MACE-MPA-0 (machine-learned potential) predicts that a neutral O interstitial in Sn2GeSeTe2 (space group P3m1) (24-atom cell, from the pure elements) has a defect formation enthalpy ΔHf of -1.42 eV.
DFT (PBE) predicts that a neutral Ga vacancy (site 1 of 3) in trigonal AlGaAs2 (space group P3m1) (36-atom supercell, referenced to the pure elements) (remark: doubtful) has a defect formation enthalpy ΔHf of 3.28 eV.